Simulation summary

K2Ag2TiS4 [C222], neutral Ag-on-Ti antisite, 36-atom cell
functional: DD-RSH-CAM
calculated widest gap in the density of states around E<sub>F</sub>: 2.296 eV
calculated energy gap between occupied and unoccupied states: 0.987 eV
total spin moment per cell: 3 μ_B
largest local spin magnetic moment μ<sub>spin</sub>: 0.475 μ_B

La<sub>2</sub>Cu<sub>2</sub>Ga [P4/mbm], Ge replacing Ga (GeGa), 1 in 6
functional: r²SCAN
DOS near E<sub>F</sub> (about ±0.4 eV): 0.644 states/eV per atom

Zr<sub>3</sub>NbBi [C2/m], (100) face, 10.9 Å film
functional: PBEsol
DOS near E<sub>F</sub> (about ±0.2 eV): 1.068 states/eV per atom

Ba<sub>2</sub>Cu<sub>3</sub>O<sub>5</sub> [Immm], (010) face, 5.9 Å film
functional: BEEF-vdW
remark: doubtful: it includes the strain energy of another functional's geometry
surface energy: 0.72 J m-2

nickel tantalate [P4<sub>2</sub>/mnm], Ti replacing Ni (TiNi), 1 in 4
functional: r2SCAN+rVV10
total spin moment per cell: 6 μ_B
largest local spin magnetic moment μ<sub>spin</sub>: 1.549 μ_B

Zr<sub>5</sub>VRu<sub>4</sub> [P4/mmm], (110) face, 9.1 Å film
functional: SevenNet-0 (machine-learned potential)
surface energy: 1.65 J m-2

YbVO<sub>3</sub> [Pnma], (001) face, 5.2 Å film
functional: HSE12
magnetization M: 0.20 μB/atom

Mn<sub>3</sub>PtNi<sub>4</sub> [Cmmm]
functional: r2SCAN+rVV10
DOS near E<sub>F</sub> (about ±0.4 eV): 0.692 states/eV per atom
spin polarisation of the electronic states near the Fermi level: -27.15 %
largest local spin magnetic moment μ<sub>spin</sub>: 3.810 μ_B

epsilon-InSe [P-6m2], Ru substituting for Se (site 1 of 2), 1 in 16
functional: r²SCAN
total spin moment per cell: 2 μ_B
largest local spin magnetic moment μ<sub>spin</sub>: 1.780 μ_B

Bi12SnO20 [I23], S substituting for O (3-fold site), 1 in 20
functional: r²SCAN
ΔE<sub>sub</sub>: 1.85 eV

Ra<sub>2</sub>GeO<sub>4</sub> [I4/mmm], (100) face, 10.1 Å film
functional: r²SCAN
surface energy: 0.92 J m-2

MgCu2O4 [Imma], neutral O vacancy (next to 3 Cu and 1 Mg), 28-atom cell
functional: HSE06
DOS near E<sub>F</sub> (about ±0.4 eV): 0.083 states/eV per atom
spin polarisation of the electronic states near the Fermi level: -85.99 %
total spin moment per cell: 6 μ_B
largest local spin magnetic moment μ<sub>spin</sub>: 0.958 μ_B

niobium(IV) selenide [P6<sub>3</sub>/mmc], Ir replacing Nb (IrNb) (site 2 of 2), 1 in 12
functional: MS-PBEl
DOS near E<sub>F</sub> (about ±0.4 eV): 0.577 states/eV per atom

Sr<sub>2</sub>Au<sub>4</sub>Ge<sub>3</sub>As [C222]
functional: PBEsol
DOS near E<sub>F</sub> (about ±0.4 eV): 0.374 states/eV per atom

Pd<sub>3</sub>PtZnCd [I4/mmm]
functional: r2SCAN+SOC
formation energy from the elements: -0.33 eV atom⁻¹

HfAs [Cmcm], (001) face, 10.9 Å film
functional: optB86b-vdW
remark: doubtful: it includes the strain energy of another functional's geometry
surface energy: 2.08 J m-2